MgO (space group Fm-3m), N on O's site next to a vacancy of Mg, charge -1, spin 1, about C2v symmetry, nucleus: Mg with 5 O at 2.01 to 2.09 Å and 1 N at 2.24 Å, 2.24 Å from the atom with the most spin
functional: DD-PBE0 on HSE06 geometries
remark: the isotropic part lacks core polarization
isotropic ²⁵Mg hyperfine coupling a: -0.58 MHz
axial ²⁵Mg hyperfine coupling b (A∥ = a + 2b): -0.93 MHz

amorphous oxide of In and Zn in the atomic ratio 1:1, Zn atom (neighbours O at 1.88, 1.90 and 1.91 Å; nearest metal Zn at 2.70 Å; 2.88 Å from the defect) at interstitial H (charge +1; as a hydroxyl; nearest metals Zn at 2.5 Å, Zn at 2.5 Å, In at 2.6 Å, Zn at 2.9 Å and Zn at 2.9 Å)
functional: HSE06 on r2SCAN geometries
remark: such values missed their lab check; a learned potential made the glass
quadrupole coupling C_Q of ⁶⁷Zn: 54.7 MHz
field-gradient asymmetry η: 0.11

single Sn-for-Si substitution 0.5 Å deep in the Si/Ti-terminated C54-TiSi2(131) slab, axes chosen so that a < b < c
functional: BEEF-vdW on rescaled rev-vdW-DF2 geometries
remark: the same calculation in rev-vdW-DF2 missed its lab check on pure metals
substitution energy (Sn taken from solid α-Sn, Si returned to solid Si): 0.46 eV
segregation energy (from the like site 4.6 Å deep, negative if this site is favored): -1.05 eV

gaseous GeO, name: germanium monoxide
functional: binary-encounter-Bethe (BEB) theory on G0W0 levels//ωB97X-D3(BJ)
remark: this method missed its lab check
peak total electron-impact ionization cross section: 5.08 Å²

zinc blende aluminum phosphide, Au_Al
functional: HSE06
remark: spin-orbit coupling matters here, and is left out; less sure for a partly filled d or f shell
transition level above valence band (+1/0): 0.19 eV
transition level below conduction band (+1/0): 2.09 eV
transition level above valence band (0/-1): 0.99 eV
transition level below conduction band (0/-1): 1.29 eV
transition level above valence band (-1/-2): 1.60 eV
transition level below conduction band (-1/-2): 0.69 eV

IGZO (InGaZnO4) (space group P2/m, monoclinic), Al_Zn-Li_Zn complex, Ga and Zn ordered in rows, charge +1, spin 1/2, about C1 symmetry, nucleus: Ga with 5 O at 1.87 to 2.12 Å, 1.92 Å from the atom with the most spin
functional: DD-PBE0 on HSE06 geometries
remark: the isotropic part lacks core polarization
isotropic ⁶⁹Ga hyperfine coupling a: -81.6 MHz
axial ⁶⁹Ga hyperfine coupling b (A∥ = a + 2b): -1.26 MHz

amorphous Al2O3 layer on beta-Ga2O3(-201), Al atom (bonded to 1 H at 1.69 Å and 3 O at 1.77 to 1.78 Å; bonded to the added H; 0.5 Å into the amorphous Al2O3 from the interface) at an O vacancy with added 2 H (charge +2; 0.6 Å into the amorphous Al2O3 from the interface) in a stack
functional: PBEsol ΔSCF on HSE06 geometries
remark: atoms' shifts narrowly missed their lab check; one small model of the interface; the glass has partly ordered; atoms move off their sites; the frozen core made Al's shifts 12% off in test molecules
core-level Al 2p binding-energy shift (relative to the mean line inside the amorphous Al2O3 without the defect): 0.67 eV
initial-state part of the Al 2p shift (relative to the mean line inside the amorphous Al2O3 without the defect): 0.99 eV
final-state (screening) part of the Al 2p shift (relative to the mean line inside the amorphous Al2O3 without the defect): -0.32 eV

a shorted capacitor of wurtzite Al0.67Sc0.33N (0001) between Mo(110) electrodes, 8 cation planes thick, ordered alloy with zigzag chains of the rarer cation, bcc Mo strained to fit the film, abrupt single-domain model, with Sc in place of all the outermost cations at its top interface
functional: TASK on r2SCAN+rVV10 geometries
remark: not checked against measurements; carriers spilled into the film in r2SCAN+rVV10, so barriers and fields reflect a pinned band edge, not the interface; such voltages were far off in lab checks, mostly with the wrong sign
built-in voltage (top electron barrier minus bottom, at zero displacement field): -0.45 V

α-cristobalite SiO2(101) with 4.9 single silanols per nm², reaction O-GaMe2* + MeNH2 → O-GaMe(NHMe)* + CH4 (co-reactant's ligand exchange; following O-H* + GaMe3 → O-GaMe2* + CH4; the grafted Ga is bonded to one O and one OH of the surface), 1.63 nm² cell
functional: transition-state theory on rev-vdW-DF2//r2SCAN+rVV10
remark: r2SCAN+rVV10 missed its lab check on barriers
log10 of the rate constant of crossing the barrier in s⁻¹ (from the adsorbed state, 100 °C): -3.5
log10 of the rate constant of crossing the barrier in s⁻¹ (from the adsorbed state, 200 °C): -0.2
log10 of the rate constant of crossing the barrier in s⁻¹ (from the adsorbed state, 300 °C): 1.9
log10 of the rate constant of crossing the barrier in s⁻¹ (from the adsorbed state, 400 °C): 3.4

OH adsorbed on GaN(10-10), with one OH on each top Ga and one H on each top N, undissociated, 1.01 molecules/nm²
functional: ωB97M-V//r2SCAN+rVV10
remark: not checked against measurements; at best metastable, as a reacted form is lower in r2SCAN+rVV10
adsorption energy (negative if bound): -0.47 eV

rutile tin dioxide (space group P4_2/mnm, tetragonal), Sb_Sn-Zn_Sn complex, charge 0, spin 1/2, about Cs symmetry, nucleus: Sn with 6 O at 2.01 to 2.08 Å, 4.69 Å from the atom with the most spin
functional: HSE06
remark: the isotropic part lacks core polarization
isotropic ¹¹⁹Sn hyperfine coupling a: 15.7 MHz
axial ¹¹⁹Sn hyperfine coupling b (A∥ = a + 2b): 0.35 MHz

reaction H2* + Cl* → HCl* + H* on Si-terminated CoSi2(111) precovered with 9.9 Cl per nm², A = 1.12 nm²
functional: RPBE//rev-vdW-DF2
remark: the layer has a lower arrangement that the search missed; the barrier may be too high, as the path starts above the reactants' lowest state; may include a further rebuilding of the surface; it binds differently on the clean surface
energy of the transition state less that on the clean surface, both relative to the gas: 2.30 eV

bilayer of GaSe-type Ga2SSe (Se-Ga-Ga-S from the bottom) on PtSe2 in AbC BccB stacking, anion positions in capital letters, lowest plane first, strained to remove the lattice mismatch
functional: rev-vdW-DF2
remark: not checked against measurements; sensitive to the choice of valence shells
energy relative to AbC AbbA stacking: 2.86 meV per unit cell
interlayer spacing between the facing atomic planes: 3.152 Å

gas-phase CuI + CH3CH(CH3)OH ⟶ Cu(CH3CH(CH3)O) + HI
functional: collision-limit rate theory on PW6B95-D3(BJ)//ωB97X-D3(BJ)
remark: the same calculation in ωB97M-V missed its lab check on rates; no saddle was found, and the real rate may be far lower; the pair may be trapped as a complex
log10 of an upper bound on the rate constant in cm³ molecule⁻¹ s⁻¹ (100 °C, high-pressure limit): -33.3
log10 of an upper bound on the rate constant in cm³ molecule⁻¹ s⁻¹ (200 °C, high-pressure limit): -28.4
log10 of an upper bound on the rate constant in cm³ molecule⁻¹ s⁻¹ (300 °C, high-pressure limit): -25.3
log10 of an upper bound on the rate constant in cm³ molecule⁻¹ s⁻¹ (400 °C, high-pressure limit): -23.0

gas-phase pre-insertion complex of WO2Cl2 and GeH2 leading to WO2(GeH2Cl)Cl, multiplicity: singlet
functional: PBE0-D3(BJ)//ωB97X-D3(BJ)
remark: not checked against measurements
enthalpy at 298 K relative to the separated reactants: -102.2 kJ/mol

gaseous Sc(SiH3)3, name: tris(silyl)scandium
functional: binary-encounter-Bethe (BEB) theory on G0W0 levels//ωB97X-D3(BJ)
remark: not checked against measurements
total electron-impact ionization cross section at 70 eV: 19.1 Å²
total electron-impact ionization cross section at 100 eV: 17.6 Å²
total electron-impact ionization cross section at 200 eV: 12.9 Å²
total electron-impact ionization cross section at 500 eV: 7.12 Å²
total electron-impact ionization cross section at 1000 eV: 4.21 Å²

HfO2 (space group Pca21), N on O's site next to Sr on Hf's site, charge 0, spin 1/2, on the O site with 3 Hf at a mean 2.10 Å, about C1 symmetry, nucleus: Hf with 7 O at 1.99 to 2.66 Å and 1 N at 2.17 Å, 2.17 Å from the atom with the most spin
functional: HSE06
remark: the electron may be partly the host's own; the isotropic part lacks core polarization
principal ¹⁷⁷Hf hyperfine value (smallest in size): -13.9 MHz
principal ¹⁷⁷Hf hyperfine value (middle in size): -16.1 MHz
principal ¹⁷⁷Hf hyperfine value (largest in size): -17.4 MHz

slab model of the orthorhombic Pca21 Hf0.5Zr0.5O2 (011) surface (free-standing, 8 cation layers), polar axis: c, cation order: alternating Hf/Zr planes, added O (as peroxide): 3 per face per 37 Å² cell
functional: r2SCAN+rVV10
remark: not checked against measurements
effective coordination number in cation layer 7 (counted from the polarization's positive face): 6.7
effective coordination number in cation layer 8 (counted from the polarization's positive face): 7.3

Mo5Si3 thermal ALD with alternating MoO2Br2 and SiH2I2 pulses, MoO2Br2 first, on Si-terminated Mo5Si3(110), doses: 10 Pa for 2 s then 100 Pa for 10 s, with 5 s purges
functional: a mean-field microkinetic model on r2SCAN+rVV10//rev-vdW-DF2 (worse than guessing on published processes)
remark: this model missed its lab check; some by-products' volatility is assumed; saturation is unsure, as dense layers rebuild the surface; no growth of Mo5Si3, with solid SiO2 favoured; that may be false, as this functional puts deposition too far uphill; not yet steady
net Mo growth per cycle (200 °C): 0.00 atoms/nm²
net Si growth per cycle (200 °C): 0.00 atoms/nm²

4H-silicon carbide (space group P6_3mc, hexagonal), Si_C-Ti_Si complex, 4H polytype, charge +1, spin 1/2, on the quasi-cubic site of C and the quasi-cubic site of Si, about C3v symmetry, nucleus: Si with 4 C at 1.84 to 1.98 Å and 1 Ti at 2.57 Å, 4.62 Å from the atom with the most spin, mean of 3 alike
functional: DD-PBE0 on HSE06 geometries
net spin on the atom (in its Voronoi cell): 0.015 electrons

cadmium sulphide (CdS) (space group F-43m, cubic), (111)-oriented surface, 20.4 Å slab cleaved between layers 2.54 Å apart to expose Cd and S on opposite faces, positions optimized in the 1×1 cell, cadmium lying 0.75 Å below the highest atom of the sulfur face
functional: r2SCAN
remark: may depend on the slab's thickness
outward displacement from the bulk site: 0.06 Å
lateral displacement from the bulk site: 0.01 Å
Bader charge: 0.92 e
shortest Cd-S distance: 2.514 Å

adsorbed Rh(CH2CHCH2)3 on Rh(111) with preadsorbed O at 10.2 atoms/nm², A = 1.57 nm²
functional: optB88-vdW//rev-vdW-DF2
remark: the same calculation in rev-vdW-DF2 missed its lab check on clean surfaces; an adsorbed state may be short-lived; it may split as it lands; it binds differently on the clean surface
change in adsorption energy from the clean surface (positive if weaker): 0.20 eV

monoclinic zirconium dioxide, Cl_O-F_i complex, global-minimum configuration found for each charge state
functional: HSE06
remark: not checked against measurements
transition level above valence band (+2/0): 1.50 eV
pressure coefficient of the transition level's height above the valence band (+2/0): -25 meV/GPa
pressure coefficient of the transition level's depth below the conduction band (+2/0): 22 meV/GPa

wurtzite ZnO with Ga on 12.5% of the cation sites and compensating vacancies on 6.25% of the cation sites, stress-free, one quasi-random Zn39Ga6O48 cell, single domain
functional: r2SCAN
remark: not checked against measurements
elastic constant C11: 182 GPa
elastic constant C12: 107 GPa
elastic constant C13: 90 GPa
elastic constant C33: 178 GPa
elastic constant C44: 37 GPa

Si(SiH3)(OH)2-H cluster (silicon model) with its Si-H bond oxidized by H2O2 and HCl in aqueous solution, 3 additional explicit water molecules, 1 M preassociated etchant, stepwise oxidation
functional: PBE0-D3(BJ)/SMD//B3LYP-D4
remark: this method missed its lab check
Gibbs energy of the reactant complex relative to the separated reactants (25 °C): 4.2 kJ/mol
Gibbs energy of the first transition state relative to the separated reactants (Si-O forms and 2 H transfers, 25 °C): 59.6 kJ/mol
Gibbs energy of the intermediate relative to the separated reactants (adduct, 25 °C): 43.6 kJ/mol
Gibbs energy of the second transition state relative to the separated reactants (H-O forms, Si-H breaks, O-O breaks and 2 H transfers, 25 °C): 93.3 kJ/mol
Gibbs energy of the product complex relative to the separated reactants (25 °C): -448.6 kJ/mol

ruthenium monosilicide (RuSi) (space group Pm-3m, cubic), Sn solute, chemical-potential range limited by precipitation of the pure elements or by vacancies forming spontaneously, without other compounds as competing phases
functional: optB86b-vdW on r2SCAN geometries
remark: the same calculation in r2SCAN missed its lab check; may not be converged with the cell's size; this route is in doubt
equilibrium activation energy of diffusion by Ru vacancies, from its most stable site (Ru-rich): 7.57 eV
equilibrium activation energy of diffusion by Ru vacancies, from its most stable site (Si-rich): 5.77 eV

amorphous oxide with a metal composition of In:Ga:Zn = 4:1:1, O atom (neighbours Zn at 1.95 Å (which has 4 O), Zn at 1.99 Å (4 O), In at 2.07 Å (5 O), In at 2.20 Å (6 O)), quenched sample no. 6, free of defects, convolved with a 1 eV broadening function, energies calibrated on the observed peak of ZnO
functional: r2SCAN with half a core hole
remark: such values missed their lab check; a learned potential made the glass
onset of the O K-edge absorption (where the cross-section reaches 0.25 Mb): 532.08 eV
centroid of the O K-edge absorption (over 528 to 548 eV): 538.74 eV
peak energy of the O K-edge absorption (1st of 2 peaks): 536.1 eV
peak energy of the O K-edge absorption (2nd of 2 peaks): 539.8 eV

gallium arsenide (GaAs), Ga_As-V_As complex, charge +2, spin 1/2, about Cs symmetry, nucleus: As with 4 Ga at 2.39 to 2.47 Å, 3.98 Å from the atom with the most spin, mean of 2 alike
functional: DD-PBE0 on HSE06 geometries
remark: probably depends on the cell's size; the isotropic part lacks core polarization
isotropic ⁷⁵As hyperfine coupling a: 5.78 MHz
axial ⁷⁵As hyperfine coupling b (A∥ = a + 2b): 5.87 MHz

amorphous oxide of Ga and Zn in the atomic ratio 2:1, Ga atom (bonded to 4 O; 3.86 Å from the defect) at interstitial H (charge -1; as a hydroxyl; nearest metals Zn at 2.3 Å, Ga at 2.4 Å, Zn at 2.9 Å, Ga at 2.9 Å and Ga at 3.1 Å)
functional: r2SCAN
remark: not checked against measurements; a learned potential made the glass; metals trap two of the electrons; includes a lasting rearrangement of the glass; without the cell's charged background, about 0.2 eV higher per unit of positive charge; with the core hole its sign may differ
initial-state Ga 1s binding-energy shift (relative to its element's mean in the defect-free film): 0.11 eV
initial-state Ga 1s binding-energy shift (relative to the same atom without the defect): -0.51 eV

calcium-doped HfO2 in the polar Pca2_1 phase, Ca on 6.25% of cation sites with compensating V_O on 3.12% of O sites, on a (001) polar-phase template at 0% epitaxial strain, in its own energetically favored orientation, one Hf30Ca2O62 quasirandom configuration
functional: HSE06 on r2SCAN+rVV10 geometries
remark: not checked against measurements
highest filled level relative to the polar Pca21 film's (aligned at the anions): 0.00 eV
lowest empty level relative to the polar Pca21 film's (aligned at the anions): 0.00 eV

amorphous oxide with a metal composition of In:Ga:Zn = 1:4:1, 15 O atoms (those within 4 Å of the defect) at an O vacancy with one H 2.0 Å away (charge -1; as H on metal; the missing O was bonded to 1 In and 2 Ga; the metals nearest to the vacant site are Ga at 1.5 Å, In at 1.6 Å, Ga at 2.3 Å, Ga at 3.3 Å and Zn at 3.6 Å)
functional: r2SCAN
remark: not checked against measurements; a learned potential made the glass; metals trap two of the electrons, and in HSE06 such forms are almost never as stable as charge +1; without the cell's charged background, about 0.2 eV higher per unit of positive charge
mean initial-state O 1s binding-energy shift (relative to the same atoms without the defect): -0.13 eV

amorphous oxide of In and Ga in the atomic ratio 3:1, pristine
functional: r2SCAN with semicore states
remark: such values missed their lab check; a learned potential made the glass
mean size of the quadrupole coupling C_Q of ⁷¹Ga (highest of 8 quenched samples): 19.7 MHz
scatter (1σ) of the mean size of the quadrupole coupling C_Q of ⁷¹Ga (over 8 quenched samples): 1.4 MHz